At the PBEsol on HSE06 geometries level, B_C-Sn_C in cubic diamond (carbon) (charge 0, spin 1/2, about C3v symmetry, nucleus: C with 4 C at 1.51 to 1.56 Å, 4.37 Å from the atom with the most spin, mean of 3 alike) shows an isotropic ¹³C hyperfine coupling a of 3.45 MHz, an axial ¹³C hyperfine coupling b (A∥ = a + 2b) of 1.73 MHz and a net spin on the atom (in its Voronoi cell) of 0.013 electrons.
At the LDA level, polar orthorhombic Hf0.5Zr0.5O2 (Pca2₁) with C on 1.56% of anion sites, charge-compensated by vacancies on 1.56% of O sites (stress-free, one quasi-random Hf16Zr16CO62 cell, single domain, axis 1 the long one and 3 along the polarization as counted from fluorite) (remark: not checked against measurements) shows a piezoelectric constant d33 of -2.0 pm/V, a piezoelectric constant d31 of -0.7 pm/V, a piezoelectric constant d32 of -2.0 pm/V, a piezoelectric constant d15 of -0.8 pm/V, a piezoelectric constant d24 of 11.1 pm/V and a piezoelectric constant d33,f of a clamped film (along c) of -2.95 pm/V.
According to r2SCAN ΔSCF on HSE06 geometries, an added O atom (bonded to 1 H at 0.96 Å and 2 Al at 1.84 to 1.98 Å; 0.7 Å into the amorphous Al2O3 from the interface) at an As dangling bond (backed by one Al, one Ga and one In) with added OH (charge -2; 0.1 Å into the In0.5Ga0.5As from the interface) in a stack of Al2O3 on As-terminated In0.5Ga0.5As(001) (remark: atoms' shifts narrowly missed their lab check; one small model of the interface; the alloy is an ordered stand-in; the passivant doesn't stay bonded at the defect; the defect has rebonded away from its first site) has a core-level O 1s binding-energy shift (relative to the mean line inside the amorphous Al2O3 without the defect) of -0.54 eV.
At the r2SCAN level, vanadium substituting for Mg in MgO (magnesium monoxide) (net spin 0 μB at charge +3 and 1 μB at charge +2) (remark: such barriers missed their lab check, and real ones can be far lower) shows a classical capture barrier from the configuration-coordinate curves (hole capture at charge +2) of 0.15 eV and a Marcus capture barrier (hole capture at charge +2) of 0.15 eV.
According to harmonic transition-state theory on r2SCAN+rVV10//rev-vdW-DF2, Ni(CO)* → Ni* + CO* on the Al/Ni-terminated NiAl(110) surface with 4.3 Al(CH3) nm⁻² preadsorbed (0.94 nm² cell) (remark: the same calculation in rev-vdW-DF2 missed its lab check on clean surfaces' barriers; the barrier may be too high, as the path starts above the reactants' lowest state) has a log10 of the forward rate constant in s⁻¹ (200 °C) of -8.2, a log10 of the forward rate constant in s⁻¹ (300 °C) of -4.5, a log10 of the forward rate constant in s⁻¹ (400 °C) of -1.9 and a log10 of the backward rate constant in s⁻¹ (300 °C, per site at unit coverages) of 1.5.
According to r2SCAN with HSE06 band edges, Pd_Al in zinc-blende aluminum monophosphide (space group F-43m, cubic) (remark: less sure for a partly filled d or f shell; a charge may not be stable) has a transition level above valence band (-1/-2) of 2.10 eV and a transition level below conduction band (-1/-2) of 0.18 eV.
According to r2SCAN+rVV10, a surface Ti atom (bonded to H and 5 N, and to Si of the adsorbate; 0.1 Å below the adsorbate-free surface's top heavy atom) beside the adsorbed product of the step SiH4 → SiH3* + H* on bare TiN(100) (coverage 0.86 per nm²) (remark: the program warned about the relaxation's electronic state; the product may have lower forms) has a bond length Ti-H of 2.04 Å, a shortest bond length Ti-N of 2.07 Å, a longest bond length Ti-N of 2.13 Å and a bond length Ti-Si (to the adsorbate) of 3.02 Å.
At the ωB97M-V//ωB97X-D3(BJ) level, the gas-phase dissociation In(NH2)(NHtBu)2⁺ → In(NHtBu)2 + NH2⁺ (remark: not checked against measurements) shows a dissociation energy at 0 K of 6.87 eV.
At the ωB97X-D3(BJ) level, the reactant complex of the gas-phase ligand exchange ScBr3 + GeH4 → ScHBr2 + GeH3Br (singlet) shows a Sc-Br distance (bond that the reaction breaks) of 2.43 Å, a Sc-Br Mayer bond order (bond that the reaction breaks) of 1.06, a Ge-H distance (bond that the reaction breaks) of 1.57 Å, a Ge-H Mayer bond order (bond that the reaction breaks) of 0.70, a Sc-H distance (bond that the reaction forms) of 2.08 Å and a Sc-H Mayer bond order (bond that the reaction forms) of 0.25.
According to r2SCAN, an additional boron atom in the amorphous Ru80P20 matrix (relaxed from the largest voids, mean over sites) (remark: this method missed its lab check; a learned potential made the glass; some hops end in hardly any well; single hops understate the barrier to diffusion) has a barrier of the easiest single hop of 1.00 eV.
At the r2SCAN+rVV10//rev-vdW-DF2 level, H2 on Si-terminated TaSi2(10-12) with 11.8 preadsorbed Si atoms per nm² (1.53 nm² cell) (remark: the same calculation in rev-vdW-DF2 missed its lab check on clean surfaces) shows an adsorption energy (negative if bound) of -0.06 eV and a change in adsorption energy from the clean surface (positive if weaker) of -0.01 eV.
According to HSE06, a Si atom (bonded to 4 O at 1.59 to 1.64 Å; bonded to the added O; 1.8 Å into the amorphous SiO2 from the interface) at interstitial O (charge 0; 0.4 Å into the amorphous SiO2 from the interface) in a stack of amorphous SiO2 with an amorphous Al2O3 overlayer (remark: one small model of the interface; includes a wider rearrangement of the stack; atoms move off their sites; a lower structure may be missing) has an intrinsic-atomic-orbital (IAO) charge of Si (ground state) of 1.82 e.